First-principles data

According to r2SCAN+D3(BJ), MgGeP2 (magnesium germanium phosphide) in I-42d (uniaxial strain ∥ [001]: +1.6%) has a wavenumber of the lowest-lying optical phonon at the Brillouin zone centre (negative if imaginary) of 112.1 cm^-1, a mean high-frequency relative permittivity of 8.363 and a mean long-wavelength refractive index of 2.892. According to rVV10, HfSn3O8 in Pmmm (remark: doubtful: it includes the strain energy of another functional's geometry) has a ΔH_f of -2.3 eV per atom. At the SCAN level, Y2PdGe in Amm2 shows a calculated band gap of 0.0 eV. According to PET-OMAD-S (machine-learned potential), NbTa2W3 in Cmm2 has a ΔH_f of 0.0 eV per atom. At the DFT (r2SCAN) level, pyrite-type PtSb2 in Pa-3 (-2.25% biaxial strain in the (001) plane) shows a wavenumber of the lowest-lying optical phonon at the Brillouin zone centre (negative if imaginary) of 80.38 cm^-1. At the hybrid DFT (HSE06) level, MgPtRhIn in F-43m shows a ΔH_f of -0.8 eV per atom. At the DFT-PBEsol level, scheelite-type yttrium arsenate shows an ε_s of 13. At the WC level, Sr2ZrTiN4 in P4mm shows a directionally averaged hole effective mass (harmonic mean) of 0.499 m₀.